Crystal	Case	Method	Remark	Result
the gas-phase reaction HiPr-amd → CH3CH(CH3)NC(CH3)NC(CH3)CH3 + H2	HiPr-amd: N,N'-diisopropylacetamidine	RPBE//PBE0-D3(BJ)	not checked against measurements	298 K enthalpy of reaction 72.1 kJ mol⁻¹
atomic H/Pt(111), clean surface	surface concentration 0.94E14 cm-2	RPBE	-	shortest interfacial H-Pt bond, adsorbate H to substrate Pt 1.87 Å
the gas-phase dissociative electron attachment e⁻ + TiHCl → TiCl + H⁻	-	r2SCAN-D4//ωB97X-D3(BJ)	not checked against measurements	thermodynamic threshold (T = 0 K) 2.00 eV
bare NiAl(110) surface	surface Ni atom (bonded to 6 Al and 4 Ni, and to C of the adsorbate; 0.1 Å above the adsorbate-free surface's top heavy atom) beside intact adsorbed CF2, areal coverage of 1.08 per square nanometer	PBEsol ΔSCF on r2SCAN+rVV10 geometries	its lab check passed, but had no case like this; at best metastable, as a reacted form is lower	Ni 2p3/2 BE (vs. EF, one-point calibration to experiment) 853.46 eV; ΔEB(Ni 2p3/2) relative to the substrate line 0.59 eV
a-InGaZnO (In:Ga:Zn = 2:1:1)	O atom (bonded to 1 In, 1 Ga and 1 Zn; 2.75 Å from the defect) at interstitial H (charge +1; as a hydroxyl; nearest metals In at 2.6 Å, Ga at 2.6 Å, In at 2.7 Å, Ga at 2.8 Å and In at 2.8 Å)	LAK on r2SCAN geometries	such values missed their lab check; a learned potential made the glass	C_Q(¹⁷O) 4.95 MHz
amorphous Ga-Zn oxide (Ga:Zn = 1:1)	Zn atom (bonded to 5 O; 3.14 Å from the defect) at an O vacancy (charge 0; the missing O was bonded to 3 Ga; nearest metals Ga at 1.5 Å, Ga at 1.7 Å, Ga at 2.7 Å, Zn at 3.1 Å and Zn at 3.2 Å)	r²SCAN	such values missed their lab check; a learned potential made the glass	⁶⁷Zn quadrupolar coupling constant C_Q 12.6 MHz; quadrupolar asymmetry parameter ηQ 0.83
removal of one oxygen atom from an isolated VOF2 molecule to leave VF2	-	r2SCAN-D4//ωB97X-D3(BJ)	not checked against measurements	bond strength (BDE, 0 K) 6.30 eV
gas-phase dissociative ionization e⁻ + ZnCl(OEt) → ZnCl + OEt⁺ (rearranged) + 2 e⁻	-	CCSD(T)//ωB97X-D3(BJ)	not checked against measurements	thermodynamic threshold (T = 0 K) 10.06 eV